Computed values

SnO2 (P3221) by LDA => ρ 5.688 g/cm3, average distance from each atom to its closest neighbor 1.947 angstrom, lattice parameter along the a axis 5.013 angstrom, cell parameter along the c axis 6.065 angstrom, mean Sn–neighbor distance (4 nearest neighbors) 1.956 angstrom; vs observed: SnO2 (P42/mnm): density = 6.99 g/cm³
tetragonal TiVO4 (I-4m2) by HSE03 => highest spin magnetic moment among all atomic sites 0.891 μB
orthorhombic IrSbTe (Pca21), (1 0 0) surface plane, slab thickness = 6.4 Å by PBE (remark: doubtful: it includes the strain energy of another functional's geometry) => surface energy per unit area 0.88 J m-2
orthorhombic ordered Sn0.25Si0.75O2 (Pmmm) by PBEsol => ΔE_f -2.39 eV per atom
AlGa3Te4, sheet by LDA => electron affinity χ 4.09 eV
monoclinic ordered Zr0.8Ti0.2C (C2/m), neutral Zr-site vacancy (V_Zr) (site 1 of 2), 30-site supercell, all Δμ = 0 relative to the elemental phases by vdW-DF-C09 (remark: doubtful: it includes the strain energy of another functional's geometry) => formation energy 9.60 eV
tetragonal BaTiO3 (P4mm), neutral O vacancy (2-fold site), 40-atom cell, from the pure elements by r2SCAN (remark: doubtful: it includes the strain energy of another functional's geometry) => formation energy 5.69 eV
SnGe3Si8 (P3m1), neutral Li interstitial, 36-atom cell by PBE => maximum host-atom displacement 0.089 angstrom
orthorhombic Ti2CN (Pmmn), neutral C-site vacancy (V_C), 32-atom simulation cell by r2SCAN => average nearest-neighbor outward relaxation at the defect site 0.109 angstrom, maximum host-atom displacement 0.123 angstrom
orthorhombic ordered In0.2Ga0.2Al0.6As (Imm2), (1 0 0) surface plane, slab thickness = 8.1 Å by PBE+D3(BJ) => valence band maximum below the vacuum level 5.03 eV
Ge2SiN4 (P21/m), (010) surface, 4.5 Å film by PBEsol => valence band maximum below the vacuum level 6.05 eV
4H-Ge (P63/mmc), (0001) surface, 6.7 Å film, hydrogen-capped by rSCAN => valence band maximum below the vacuum level 4.77 eV
W4Ge3Si5 (Amm2), Mo substituting for W (next to 2 Ge and 8 Si), 8.33% Mo by PBE => D(E) averaged from about 0.4 eV below to about 0.4 eV above E_F 0.184 states/eV per atom
NbWCN (P3m1), (11-20) surface, 8.7 Å film by r2SCAN => average distance from each atom to its closest neighbor 2.120 angstrom, geometric slab thickness excluding atomic radii 7.282 angstrom, minimum interatomic distance 2.011 angstrom
A15 Nb3Ir, neutral Ir-site vacancy (V_Ir), 32-atom simulation cell by BLYP => D(E) averaged from about 0.4 eV below to about 0.4 eV above E_F 0.909 states/eV per atom
trigonal RuCo2 (P-3m1) by PBE (remark: doubtful) => net magnetic moment μ 0.99 μB per atom